DFT results

crystal & space group & case & method & remark & result \\
\hline
Zr8C7 & Fm-3m, cubic & - & DFT-r2SCAN & - & volume 13.9 Å³/atom \\
Zr2MoO6 & P-1 & - & r²SCAN+U & the magnetic order is undecided & largest atomic moment 1.15 μB; magnetisation 0.23 T; lead of parallel spins over the best other order 0.0 meV per magnetic atom \\
MgZn2Te3 & I-4m2, tetragonal & - & r²SCAN+rVV10 & - & net magnetic moment 0.00 μB/atom \\
Ir2Si (112) surface & Pnma, orthorhombic & - & DFT-r2SCAN & - & surface energy 2.23 J/m2 \\
CaLaHgAuO4 & P2/m, monoclinic & calcium-site sodium (NaCa) & r²SCAN, against HSE06's band edges & - & dopant acceptor level above the valence-band top 0.79 eV; defect's deepest level, from the nearer band edge 0.79 eV \\
Ni3Sn2Sb & Cmcm, orthorhombic & - & DFT-r2SCAN & - & density 8.72 g/cm³; energy above competing phases -2 meV/atom; cohesive energy 4.08 eV/atom; states at Fermi level 0.47 per eV per atom \\
Ag2CuTaTe4 & P-42m & - & DFT-r2SCAN & - & net magnetic moment 0.00 μB/atom \\
Ga5O6N & C2/m, monoclinic & - & r²SCAN+rVV10 & - & density 5.91 g/cm³; cohesive energy 4.96 eV/atom \\
RbSr2Th2Ti4VO16 & P21/c & - & DFT-HSE06 & - & calculated least direct gap 1.59 eV \\
Ti4Ir7Ge6 & Im-3m & (111) surface & DFT-r2SCAN & - & surface energy 1.70 J/m2 \\
CsAsS3 & C2/m & - & r²SCAN+rVV10 & - & net magnetic moment 0.00 μB/atom \\
BaSrBiInS5 (061) surface & Cmc21, orthorhombic & - & r²SCAN+rVV10 & may be polar & surface energy 0.72 J/m2 \\
YFeNiSi2 & I-4m2, tetragonal & - & DFT-r2SCAN & - & density 5.73 g/cm³; energy above competing phases 10 meV/atom; cohesive energy 5.27 eV/atom; states at Fermi level 0.55 per eV per atom \\
BaHf6N9 & P-1, triclinic & interstitial helium (He_i) & DFT-r2SCAN & - & binding energy of one added He atom -0.27 eV; volume that one added He atom takes up 3.2 Å³; change of the cell's net moment with one He atom added 0.00 μB \\
FeRhAl2 & I4/mmm & - & DFT-r2SCAN & - & net magnetic moment 0.00 μB/atom \\
Ba5Sn2O9 (001) surface & C2, monoclinic & - & DFT-r2SCAN & - & surface energy 0.77 J/m2 \\